r2SCAN predicts that an O atom (bonded to 2 In and 1 Zn; to 3 In and 1 Zn without the defect; 2.39 Å from the defect) at an O vacancy holding one H (charge -1; as H on metal; the missing O was bonded to 3 In and 1 Ga; nearest metals Ga at 2.0 Å, In at 2.2 Å, In at 2.3 Å, In at 2.7 Å and In at 3.0 Å) in low-density amorphous structure of InGaZnO₄ at 5.53 grams per cubic centimetre (remark: such values missed their lab check; a learned potential made the glass; metals trap two of the electrons, and in HSE06 such forms are almost never as stable as charge +1) has a ¹⁷O quadrupolar coupling constant C_Q of 3.11 MHz and a η (EFG) of 0.89.